Crystal & Symmetry & Functional & Result \\
\hline
La2CuInS5 & Pnma & r2SCAN meta-GGA & rms displacement at 298 K (La, a) 0.089 Å; rms displacement at 298 K (La, b) 0.073 Å; rms displacement at 298 K (La, c) 0.093 Å; rms displacement at 298 K (Cu, a) 0.155 Å; rms displacement at 298 K (Cu, b) 0.127 Å; rms displacement at 298 K (Cu, c) 0.107 Å \\
monoclinic Ba$_3$Al$_{10}$GeO$_{20}$ & C2/m, no. 12 & r2SCAN meta-GGA & rms displacement at 298 K (Ba, a) 0.080 Å; rms displacement at 298 K (Ba, b) 0.095 Å; rms displacement at 298 K (Ba, c) 0.092 Å; rms displacement at 298 K (Al, a) 0.066 Å; rms displacement at 298 K (Al, b) 0.063 Å; rms displacement at 298 K (Al, c) 0.062 Å \\
CaGeO3 & C2/c & r2SCAN meta-GGA & rms displacement at 298 K (O, a) 0.091 Å; rms displacement at 298 K (O, b) 0.100 Å; rms displacement at 298 K (O, c) 0.092 Å \\
rhombohedral AgFe(CO$_3$)$_2$ & R$\bar{3}$, no. 148 & r²SCAN+U & rms displacement at 298 K (Ag, c) 0.105 Å; rms displacement at 298 K (Ag, perpendicular to c) 0.111 Å; rms displacement at 298 K (Fe, c) 0.096 Å; rms displacement at 298 K (Fe, perpendicular to c) 0.072 Å; rms displacement at 298 K (C, c) 0.095 Å; rms displacement at 298 K (C, perpendicular to c) 0.076 Å \\
triclinic BaLaBiNiO$_6$ & P1, no. 1 & r²SCAN+U & rms displacement at 298 K (O, a) 0.095 Å; rms displacement at 298 K (O, b) 0.096 Å; rms displacement at 298 K (O, c) 0.094 Å \\
orthorhombic Ag$_2$SnGeS$_4$ & Pmn2$_1$, no. 31 & r2SCAN meta-GGA & rms displacement at 298 K (Ge, a) 0.098 Å; rms displacement at 298 K (Ge, b) 0.119 Å; rms displacement at 298 K (Ge, c) 0.122 Å; rms displacement at 298 K (S, a) 0.121 Å; rms displacement at 298 K (S, b) 0.133 Å; rms displacement at 298 K (S, c) 0.141 Å \\
tetragonal Co$_2$FeF$_6$ & P4$_2$/mnm, no. 136 & r²SCAN+U & rms displacement at 298 K (Co, c) 0.073 Å; rms displacement at 298 K (Co, perpendicular to c) 0.085 Å; rms displacement at 298 K (Fe, c) 0.074 Å; rms displacement at 298 K (Fe, perpendicular to c) 0.086 Å; rms displacement at 298 K (F, c) 0.091 Å; rms displacement at 298 K (F, perpendicular to c) 0.117 Å \\
monoclinic lithium orthotantalate & P2/c, no. 13 & r2SCAN meta-GGA & rms displacement at 298 K (Li, a) 0.124 Å; rms displacement at 298 K (Li, b) 0.125 Å; rms displacement at 298 K (Li, c) 0.123 Å; rms displacement at 298 K (Ta, a) 0.071 Å; rms displacement at 298 K (Ta, b) 0.063 Å; rms displacement at 298 K (Ta, c) 0.058 Å \\
trigonal K$_2$LiCoH$_6$ & P$\bar{3}$m1, no. 164 & r2SCAN meta-GGA & rms displacement at 298 K (H, c) 0.172 Å; rms displacement at 298 K (H, perpendicular to c) 0.176 Å \\
PrP5 & P21/m & r2SCAN meta-GGA & rms displacement at 298 K (Pr, a) 0.096 Å; rms displacement at 298 K (Pr, b) 0.080 Å; rms displacement at 298 K (Pr, c) 0.078 Å; rms displacement at 298 K (P, a) 0.096 Å; rms displacement at 298 K (P, b) 0.087 Å; rms displacement at 298 K (P, c) 0.089 Å \\
monoclinic TiGe$_2$O$_6$ & C2/c, no. 15 & r2SCAN meta-GGA & rms displacement at 298 K (O, a) 0.099 Å; rms displacement at 298 K (O, b) 0.123 Å; rms displacement at 298 K (O, c) 0.101 Å \\
rhombohedral CdPdF$_6$ & R$\bar{3}$, no. 148 & r2SCAN meta-GGA & rms displacement at 298 K (Cd, c) 0.113 Å; rms displacement at 298 K (Cd, perpendicular to c) 0.129 Å; rms displacement at 298 K (Pd, c) 0.096 Å; rms displacement at 298 K (Pd, perpendicular to c) 0.111 Å; rms displacement at 298 K (F, c) 0.148 Å; rms displacement at 298 K (F, perpendicular to c) 0.146 Å \\
monoclinic LiCaAlN$_2$ & P2$_1$/c, no. 14 & r2SCAN meta-GGA & rms displacement at 298 K (Al, a) 0.059 Å; rms displacement at 298 K (Al, b) 0.061 Å; rms displacement at 298 K (Al, c) 0.062 Å; rms displacement at 298 K (N, a) 0.068 Å; rms displacement at 298 K (N, b) 0.069 Å; rms displacement at 298 K (N, c) 0.067 Å \\
CsVOF3 & Pbam & r²SCAN+U & rms displacement at 298 K (O, a) 0.119 Å; rms displacement at 298 K (O, b) 0.169 Å; rms displacement at 298 K (O, c) 0.172 Å; rms displacement at 298 K (F, a) 0.141 Å; rms displacement at 298 K (F, b) 0.149 Å; rms displacement at 298 K (F, c) 0.126 Å \\
triclinic CaCrP$_2$O$_7$ & P$\bar{1}$, no. 2 & r²SCAN+U & rms displacement at 298 K (Ca, a) 0.106 Å; rms displacement at 298 K (Ca, b) 0.079 Å; rms displacement at 298 K (Ca, c) 0.101 Å; rms displacement at 298 K (Cr, a) 0.069 Å; rms displacement at 298 K (Cr, b) 0.074 Å; rms displacement at 298 K (Cr, c) 0.097 Å \\
tetragonal Ti$_4$TaC$_5$ & I4/m, no. 87 & r2SCAN meta-GGA & rms displacement at 298 K (Ti, c) 0.051 Å; rms displacement at 298 K (Ti, perpendicular to c) 0.050 Å; rms displacement at 298 K (Ta, c) 0.045 Å; rms displacement at 298 K (Ta, perpendicular to c) 0.046 Å; rms displacement at 298 K (C, c) 0.056 Å; rms displacement at 298 K (C, perpendicular to c) 0.056 Å \\